Computed values

When As on Al's site in wurtzite AlN in P63mc (charge +1, spin 1/2, about Cs symmetry, nucleus: Al with 4 N at 1.88 to 1.90 Å, 8.01 Å from the atom with the most spin, mean of 2 alike) is calculated with DD-PBE0 on HSE06 geometries (remark: this charge is never the stable one; rough, as it's sensitive to the k-mesh; the isotropic part lacks core polarization), the a$_{iso}$(²⁷Al) is 5.83 MHz and the b(²⁷Al) = (A$_∥$ − A$_{iso}$)/2 is 0.28 MHz.